Computed values

[r2SCAN] MgH4O2At2 [C2/m], neutral At vacancy, 36-atom cell: total magnetization of the cell = 1 μB, maximum atom-resolved spin moment = 0.095 μB
[WC] Na₂TlInS₄ [P2/m], substitutional Cd on the Tl site (Cd_Tl), 1 in 4: total magnetization of the cell = 0.996 μB, maximum atom-resolved spin moment = 0.095 μB